SCAN gives a two-dimensional (2D) nanosheet of BiInSeTe₂ (two layers, turned 180°, Te over Se) (remark: doubtful) an electron affinity of 5.27 eV.
PBE+D3(BJ) predicts that a two-dimensional (2D) nanosheet of TaS₂ (two layers, parallel, S over S) has an E_vac − E_F of 5.95 eV.
PBEsol gives ferroelectric LiNbO₃ a hole effective mass (harmonic mean over directions) of 1.859 m₀.
WC gives rhombohedral Al₂PAs in R3m, #160 a bulk modulus B_0 of 77 GPa.
PBEsol gives Cd2Zn2SeTe3 in Pmm2 a hole effective mass (harmonic mean over directions) of 0.130 m₀.
PBE gives trigonal TiWSeS in P3m1, #156 a volume per atom of 15.7 Å3/atom.
PBE predicts that Ag2Li4BiSb in P4/mmm (1 + 1 superlattice) (remark: doubtful: the cells may differ in a second way, such as a distortion that only some of them made, so their differences needn't come from the stated change) has a volume per atom of 18.8 Å3/atom.
PBEsol predicts that monoclinic SnPtS₂SeTe in Pm, #6 (1 + 1 superlattice) has an avg. distance from Pt to its 6 NNs of 2.521 Å and an avg. distance from Sn to its 6 NNs of 2.684 Å.
PBE gives V4Ga2PN in P-3m1 (1 + 1 superlattice) an E_form of -0.53 eV/atom.
HSE06@PBE predicts that a two-dimensional (2D) nanosheet of Bi₂Te₃ (two layers, parallel, Te over Bi) has a calculated band gap E_g of 1.01 eV.
GFN1-xTB (tight binding) predicts that hexagonal WMoSe₄ in P-6m2, #187 has a volume per atom of 19.3 Å3/atom.
HSE06 predicts that a sheet of Y2Te2Se (two layers, parallel, Te over Te) has an ionization potential (IP) of 6.23 eV.
PBE predicts that rhombohedral In₂GaAlO₆ in R3, #146 has an electron band mass of 0.22 m₀.
SevenNet-l3i5+D3(BJ) (machine-learned potential) gives orthorhombic HfZrSn₂O₈ in C222, #21 a G_VRH of 39.26 GPa, a Hill Young's modulus E_H of 109.2 GPa, a frequency of the highest optical mode at Γ in the computed cell of 787.8 cm⁻¹, a ν_H of 0.391, a polycrystalline P-wave velocity of 5.946 km s⁻¹ and a polycrystalline transverse sound velocity of 2.518 km s⁻¹.
MACE-MPA-0 (machine-learned potential) predicts that tetragonal Ti₂TaNbRu₄ in P4/mmm, #123 (1 + 1 superlattice) has a bulk modulus B_0 of 216 GPa.
LAK predicts that monoclinic HfZrTi₂Si₄ in Pm, #6 (1 + 1 superlattice) (remark: doubtful: it includes the strain energy of another functional's geometry) has an E_form of -0.75 eV/atom.